{"compound": "P on Ta's site in amorphous Ta50N32O18", "system": "mean over sites", "method": "r2SCAN", "remark": "not checked against measurements; a learned potential made the glass; other atoms move most in some hops; only 2 sites gave a value; sites were chosen for an easy hop of the host's atom", "vacancy-mediated migration barrier into an adjacent Ta vacancy [eV]": 2.17}
{"compound": "CCCHC(C)O(ads) on Rh(100)", "method": "RPBE//rev-vdW-DF2", "remark": "the same calculation in rev-vdW-DF2 missed its lab check", "formation energy relative to CH4(g), H2O(g) and H2(g) [eV]": 8.03}
{"compound": "gaseous SiH2Cl", "system": "name: chlorosilyl radical", "method": "G0W0@ωB97X-D3(BJ)//ωB97X-D3(BJ)", "remark": "not checked against measurements", "binding energy of occupied level 1, counted from the highest, with levels of like energy grouped [eV]": 9.1, "binding energy of occupied level 2, counted from the highest, with levels of like energy grouped [eV]": 11.9, "binding energy of occupied level 3, counted from the highest, with levels of like energy grouped [eV]": 12.4, "binding energy of occupied level 4, counted from the highest, with levels of like energy grouped [eV]": 12.9, "binding energy of occupied level 5, counted from the highest, with levels of like energy grouped [eV]": 13.8, "binding energy of occupied level 6, counted from the highest, with levels of like energy grouped [eV]": 13.9}
{"compound": "SiHCl3 adsorbed on the Si-terminated Mo3Si(110) surface pre-covered by 16.3 O nm⁻²", "system": "1.35 nm² cell", "method": "optB88-vdW//rev-vdW-DF2", "remark": "the same calculation in rev-vdW-DF2 missed its lab check on clean surfaces; the surface itself rearranges; the layer rearranges into a lower form than its reference; the search may have missed a lower arrangement of the layer; may include a further rebuilding of the surface", "energy of adsorption (negative = exothermic) [eV]": -0.54}
{"compound": "hydroxylated monoclinic ZrO2(-111), with 4.5 bridging OH per nm²", "system": "O atom (bonded to C, and to Zr of the surface) of intact adsorbed tBuCOOH, coverage 0.75 per nm²", "method": "r²SCAN ΔSCF on r²SCAN+rVV10 geometries", "remark": "not checked against measurements; at best metastable, as a reacted form is lower", "core-level O 1s binding-energy shift (relative to O bonded to C in gaseous tBuCOOH) [eV]": -0.69, "initial-state part of the O 1s shift (relative to O bonded to C in gaseous tBuCOOH) [eV]": 0.77, "final-state (screening) part of the O 1s shift (relative to O bonded to C in gaseous tBuCOOH) [eV]": -1.46}
{"compound": "o-HfO2", "space_group": "#29", "system": "vacancy-titanium pair (V_{O}–Ti_{Hf}), charge +1, spin 1/2, on the O site with 4 Hf at a mean 2.18 Å, about C1 symmetry, nucleus: O with 3 Hf at 2.09 to 2.32 Å and 1 Ti at 2.23 Å, 2.23 Å from the atom with the most spin", "method": "r²SCAN on HSE06 geometries", "remark": "the electron may be partly the host's own; in a test radical the isotropic part was over 25% off the all-electron value", "¹⁷O hyperfine coupling (Axx + Ayy + Azz)/3 [MHz]": -5.20, "anisotropic ¹⁷O hyperfine coupling constant b (A∥ = a + 2b) [MHz]": -2.26}
{"compound": "O/Si0.5Ge0.5(100)-p(2×2) (buckled dimers) at 0.8 O nm⁻², from the clean surface", "system": "reaction H2O(g) → O(surface) + H2(g), 1.23 nm² cell", "method": "HSE06//r²SCAN+rVV10", "remark": "r2SCAN+rVV10 missed its lab check on metals; a rebuilt layer, which a real surface needn't reach; one random arrangement of the alloy", "mean reaction energy between zero coverage and this coverage [eV]": -1.04}
{"compound": "Ca vacancy on the Ca-terminated C15-Al2Ca(100) surface", "system": "ideal cut, lowest-energy termination", "method": "PBEsol + transition-state theory with r²SCAN vibrations", "remark": "the same calculation in r2SCAN missed its lab check on pure metals' adatoms; this ideal face wouldn't be stable in equilibrium", "log10 of the defect diffusion coefficient in cm²/s at 300 °C along the slower of two orthogonal surface directions": -14.3, "log10 of the surface mass-transport diffusion coefficient times surface layer thickness (δD_s, cm³/s) at 100 °C, slower of two perpendicular in-plane axes, stoichiometric crystal": -34.7, "log10 of the surface mass-transport diffusion coefficient times surface layer thickness (δD_s, cm³/s) at 300 °C, slower of two perpendicular in-plane axes, stoichiometric crystal": -26.2, "log10 of the surface mass-transport diffusion coefficient times surface layer thickness (δD_s, cm³/s) at 400 °C, slower of two perpendicular in-plane axes, stoichiometric crystal": -23.9}
{"compound": "β-Ga2O3(010) covered by 2.9 terminal F and 8.7 bridging F atoms per nm²", "system": "etch step *GaF2 + *O + HF(g) + H2O(g) → *GaF2-F + *O-H + H2O(g) (HF splitting its H-F bond over GaF2 and O, with H2O as the proton's relay), at a site with one Ga that starts bonded to F at 1.75, F at 1.99, O at 1.87, O at 1.87 and O at 2.05 Å, 1.37 nm² cell", "method": "rev-vdW-DF2//r²SCAN+rVV10", "remark": "not checked against measurements; the surface is metastable, as it has a lower form", "E(slab with both reactants co-adsorbed) − E(slab) − ΣE(isolated molecules) [eV]": -2.37, "ΣE(isolated products) − ΣE(isolated reactants) [eV]": -0.38}
{"compound": "Al2SiO5 with an amorphous structure", "system": "reaction Al-O + HCl → Al-Cl + H-O of one molecule with one Al-O bond, at one 1.81 Å bond picked as typical, with the attacked Al bonded to 4 O, and the leaving O to 1 Si and 2 Al at angles of 112° and 122° to the bond", "method": "transition-state theory on r²SCAN+rVV10", "remark": "not checked against measurements; a learned potential made the glass; other bonds change too; includes the molecule's move from another atom, where it may react more easily; no tunnelling or back reaction", "log10 prefactor (s⁻¹, incl. ZPE term, 25 °C)": 13.4, "log10 prefactor (s⁻¹, incl. ZPE term, 400 °C)": 12.9, "log10 prefactor (s⁻¹, incl. ZPE term, 900 °C)": 12.8}
{"compound": "a-In-Zn-O (cation ratio In:Zn = 5:1)", "system": "H atom (of a hydroxyl; nearest O at 1.007 and 1.57 Å; its O has In at 2.26 Å (which has 6 O), In at 2.30 Å (5 O), In at 2.33 Å (6 O)) at interstitial H (charge +1; as a hydroxyl; nearest metals In at 2.6 Å, In at 2.7 Å, In at 2.8 Å, In at 2.9 Å and In at 3.0 Å)", "method": "HSE06 on r²SCAN geometries", "remark": "such values missed their lab check, which had only other elements; a learned potential made the glass", "C_Q(²H) [MHz]": 0.177, "asymmetry parameter of the nuclear quadrupole interaction": 0.03}
{"compound": "cubic diamond (C)", "system": "substitutional chromium impurity, charge -1, 1 unpaired electron, no free-carrier scattering, 1e20 defects/cm³", "method": "r²SCAN + T-matrix and Boltzmann transport", "remark": "this method missed its lab check on dopants that give free carriers; leaves out scattering by the defect's spin or reorientation; rough, as its electronic state depends on the k-points", "κph at T = 200 K [W m-1 K-1]": 997, "κph at T = 400 K [W m-1 K-1]": 491, "κph at T = 600 K [W m-1 K-1]": 420}
{"compound": "amorphous In-Ga-Zn oxide (In:Ga:Zn = 4:1:1)", "system": "In atom (bonded to 5 O; 3.27 Å from the defect) at an O vacancy holding one H (charge +1; as H on metal; the missing O was bonded to 2 In and 1 Ga; nearest metals Ga at 1.7 Å, In at 2.4 Å, In at 2.6 Å, In at 3.3 Å and In at 3.6 Å)", "method": "LAK on r²SCAN geometries", "remark": "such values missed their lab check, which had only other elements; a learned potential made the glass", "¹¹⁵In quadrupolar coupling constant C_Q [MHz]": -186}
{"compound": "RuAl(110)/FE-Hf0.5Zr0.5O2(001) (Pca2_1)/RuAl(110) junction at zero bias (short circuit)", "system": "8 cation planes thick, ordered alloy, CsCl-type RuAl strained to fit the film, abrupt single-domain model, polarization counted from cubic fluorite, with 1/2 H added for each outermost cation at its top interface, polarized toward the top interface", "method": "r²SCAN+rVV10", "remark": "not checked against measurements; includes any change in the interface's reconstruction", "uncorrected E_add(H) relative to the stoichiometric interface and H2 at 0 K [eV per H added]": -0.59}
{"compound": "amorphous mixed oxide of indium, gallium and zinc in the atomic proportions 3:1:2", "system": "O atom (bonded to 1 In, 1 Ga and 1 Zn; 2.18 Å from the defect) at interstitial H (charge +1; as a hydroxyl; nearest metals Zn at 2.3 Å, Zn at 2.5 Å, Zn at 2.8 Å, Ga at 3.1 Å and Zn at 3.1 Å)", "method": "r2SCAN", "remark": "such values missed their lab check; a learned potential made the glass", "¹⁷O quadrupole coupling C_Q (eQV_zz/h) [MHz]": 4.33, "asymmetry parameter of the nuclear quadrupole interaction": 0.39}
{"compound": "MgO", "system": "zinc-on-magnesium substitution, charge +1, spin 1/2, about D2h symmetry, nucleus: O with 1 Zn at 2.02 Å and 5 Mg at 2.13 to 2.23 Å, with the most spin, mean of 2 alike", "method": "DD-PBE0 on HSE06 geometries", "¹⁷O hyperfine coupling (Axx + Ayy + Azz)/3 [MHz]": -29.9, "anisotropic ¹⁷O hyperfine coupling constant b (A∥ = a + 2b) [MHz]": -41.4, "CQ(¹⁷O) [MHz]": -6.85, "Voronoi spin population of the atom [electrons]": 0.253}
{"compound": "Hf2Si2O5N2 with an amorphous structure", "system": "reaction Hf-N + H2 → Hf-H + H-N of one molecule with one Hf-N bond, at one 2.41 Å bond picked as typical, with the attacked Hf bonded to 5 O and 3 N, and the leaving N to 2 Si and 2 Hf at angles of 90°, 97° and 129° to the bond", "method": "rev-vdW-DF2 on r²SCAN+rVV10 geometries", "remark": "barely checked against measurements; a learned potential made the glass; other bonds change too; probably about 0.2 eV too low, to judge by coupled cluster on molecules; the search is unsure in glasses with a metal; the attacked bond doesn't fully break; the product is barely a minimum", "energy of the transition state with respect to the separated reactants (free molecule and glass) [eV]": 2.42, "transition-state energy above the molecule's lowest state beside the bond [eV]": 1.94}
{"compound": "MnCl2(10-14)", "system": "reaction Mn* + 2 Cl* + H(Me2amd)(g) → Mn vacancy + MnCl(Me2amd)(g) + HCl(g) (Me2amd = N,N'-dimethylacetamidinate) at a top Mn atom (originally bonded to 5 Cl), 1.58 nm² cell", "method": "HSE06-D3(BJ)//r²SCAN+rVV10", "remark": "r2SCAN+rVV10 missed its lab check on which materials etch", "overall energy of reaction per atom etched [eV]": 3.39}
{"compound": "bixbyite In2O3", "system": "magnesium-hafnium pair (Mg_{In}–Hf_{In}), charge +1, spin 1/2, on the In site with 6 O at a mean 2.18 Å and the In site with 6 O at a mean 2.19 Å, about C1 symmetry, nucleus: In with 6 O at 2.12 to 2.32 Å, 4.82 Å from the atom with the most spin", "method": "HSE06", "remark": "the isotropic part lacks core polarization", "¹¹⁵In hyperfine A-tensor eigenvalue with the smallest absolute value [MHz]": -53.1, "indium-115 hyperfine tensor eigenvalue with the second-largest absolute value [MHz]": -57.2, "largest-magnitude principal value of the ¹¹⁵In hyperfine tensor [MHz]": -57.6}
{"compound": "Al3Ni2", "space_group": "#164", "system": "hafnium-on-nickel substitution", "method": "RPBE on r²SCAN geometries", "remark": "not checked against measurements; may not be converged with the cell's size", "dissolution energy of Hf with elemental bulk Hf and Ni as reference states [eV]": 3.68}
{"compound": "the transition state of the gas-phase addition MoOCl3 + HI → Mo(OH)Cl3I", "system": "doublet path", "method": "ωB97X-D3(BJ)", "imaginary frequency ν‡ (absolute value) [cm-1]": 1400, "net charge of the first reactant fragment from Hirshfeld population analysis [e]": -0.01, "net spin population (α − β) on the first reactant moiety": 0.99}
{"compound": "SiC", "space_group": "#186", "system": "Nb substituting for Si at the C-core basal-plane 90° Shockley partial, 4H polytype, Burgers vector 1/3⟨1-100⟩, line along ⟨11-20⟩, glide plane (0001), core structure: glide set, with the double-period reconstruction, one defect per 12.3 Å of line", "method": "HSE06 on r²SCAN geometries", "remark": "not checked against measurements", "lowest-formation-energy charge state in the dislocation core, EF at midgap [e]": -1, "thermodynamically stable defect charge state in bulk, midgap Fermi level [e]": 1, "Fermi level above the bulk VBM at which the defect at the core changes between charge states +1 and -1 [eV]": 1.47, "ε(+1/0) − E_VBM in the bulk [eV]": 2.09, "ε(0/-1) − E_VBM in the bulk [eV]": 2.82}
{"compound": "cubic Y2O3", "space_group": "Ia-3", "system": "Ge on Y's site, on the Y site with 6 O neighbours at a mean 2.28 Å, net spin 0 μB at charge +1 and 1 μB at charge 0", "method": "r2SCAN", "remark": "one charge is never the lowest (negative U); such energies were too low in their lab check", "vertical absorption energy for exciting an electron from the defect at charge 0 to the conduction band [eV]": 3.52}
{"compound": "interstitial C atom in the vicinity of the SiO2/Si3N4 interface", "system": "1.3 Å into the amorphous SiO2 from interface 2, bonded to 1 N + 1 O + 1 Si at charge +2, bonded to 1 O + 2 Si at charge -2", "method": "HISS", "remark": "one site in one model; the defect moves or rebonds away from this site; its depth differs with its charge; the same calculation in HSE06 missed its lab check", "effective correlation energy U for defect charge q = +1 [eV]": -0.98, "effective correlation energy U for defect charge q = 0 [eV]": 3.26}
{"compound": "La-doped HfO2/SiO2 on Si(001)", "system": "Si dangling bond (backed by two Si and one O) with added Cl (charge 0; 0.4 Å into the amorphous SiO2 from the Si/SiO2 interface at the channel's lower face; nearest its centre are Cl at 1.0 Å, Si at 1.0 Å and O at 2.2 Å) in a stack", "method": "PBEsol on HSE06 geometries", "remark": "atoms' shifts narrowly missed their lab check; one small model of the interface", "defect-induced Si 2p BE shift without final-state effects (mean of 2 atoms 4.9 Å from the defect center) [eV]": -0.01}
{"compound": "the product complex of the gas-phase protolysis IrF6 + CH3SH → Ir(CH3S)F5 + HF", "system": "quartet", "method": "PW6B95-D3(BJ)//ωB97X-D3(BJ)", "remark": "not checked against measurements; strong spin-orbit coupling is left out", "enthalpy relative to the separated reactants at 298 K [kJ mol⁻¹]": -158.8}
{"compound": "InP", "system": "vacancy-beryllium pair (V_{P}–Be_{In}), charge +2, C3v symmetry", "method": "PBEsol at r²SCAN's lattice", "remark": "the defect has a further local mode, which wasn't calculated; further local modes may be missing", "mean Be–P distance over 3 neighbors of the defect Be atom in a 64-site cell with one k-point [Å]": 2.168}
{"compound": "clean Ge(001)-2×1", "system": "reaction PH2C(CH3)3(g) → PHC(CH3)3* + H* (dissociative adsorption) at the two atoms of one dimer (bare Ge and bare Ge), 2.56 nm² cell", "method": "HSE06-D3(BJ)//r²SCAN+rVV10", "remark": "not checked against measurements", "E_ads before reaction (negative = bound) [eV]": -1.69, "product energy referenced to the separated reactants [eV]": -1.84}
{"compound": "gaseous Ge(allyl)Me3", "system": "name: (allyl)trimethylgermane", "method": "binary-encounter-Bethe (BEB) theory on Hartree-Fock orbitals with an ωB97M-V threshold", "remark": "this method missed its lab check", "peak electron-impact TICS [Å²]": 19.6}
{"compound": "gaseous Zn(C2H5)2", "system": "10 Pa in 100 Pa of N2", "method": "unimolecular rate theory on ωB97M-V//PBE0-D3(BJ)", "remark": "this method missed its lab check on main-group rates; faster routes may be missing", "lg(k/s⁻¹) at 100 °C, total for one-step unimolecular decomposition": -14.2, "lg(k/s⁻¹) at 200 °C, total for one-step unimolecular decomposition": -8.5, "lg(k/s⁻¹) at 300 °C, total for one-step unimolecular decomposition": -4.7, "lg(k/s⁻¹) at 400 °C, total for one-step unimolecular decomposition": -1.7, "decomposition temperature at a total one-step unimolecular rate of 0.01 s⁻¹ [°C]": 390}
{"compound": "a-In-Ga-O (cation ratio In:Ga = 1:2)", "system": "O atom (bonded to 1 In and 2 Ga; 2.72 Å from the defect) at an O vacancy (charge +2; the missing O was bonded to 3 In and 1 Ga; nearest metals Ga at 2.3 Å, In at 2.3 Å, In at 2.4 Å, In at 2.7 Å and Ga at 2.9 Å)", "method": "r2SCAN", "remark": "not checked against measurements; a learned potential made the glass; without the cell's charged background, about 0.2 eV higher per unit of positive charge; with the core hole its sign may differ", "initial-state oxygen 1s core-electron binding energy minus its mean value in the film without defects [eV]": 0.31, "O 1s BE shift (initial state only, same atom, defective minus pristine) [eV]": 0.09}
{"compound": "gaseous GaCl2(OCH2CF3)", "system": "name: dichloro(2,2,2-trifluoroethoxo)gallium", "method": "G0W0@ωB97X-D3(BJ)//ωB97X-D3(BJ)", "remark": "not checked against measurements", "binding energy of occupied level 8, counted from the highest, with levels of like energy grouped [eV]": 15.4, "binding energy of occupied level 9, counted from the highest, with levels of like energy grouped [eV]": 16.0, "binding energy of occupied level 10, counted from the highest, with levels of like energy grouped [eV]": 16.1, "binding energy of occupied level 11, counted from the highest, with levels of like energy grouped [eV]": 16.5, "binding energy of occupied level 12, counted from the highest, with levels of like energy grouped [eV]": 16.8, "binding energy of occupied level 13, counted from the highest, with levels of like energy grouped [eV]": 17.3}